formula & case & theory & remark & harmonic ΔG$_{ads}$ at 200 °C, 10 Pa [eV] & harmonic ΔG$_{ads}$ at 300 °C, 10 Pa [eV] & harmonic ΔG$_{ads}$ at 400 °C, 10 Pa [eV] \\
\hline
Al-terminated Ni$_{2}$Al$_{3}$(10$\bar{1}$1) with adsorbed AlH$_{2}$(acac) & acac: acetylacetonate & optB88-vdW//rev-vdW-DF2 & the same calculation in rev-vdW-DF2 missed its lab check on binding energies; a bond is so stretched that an adsorbate may be little more than its pieces & -1.58 & -1.25 & -0.93 \\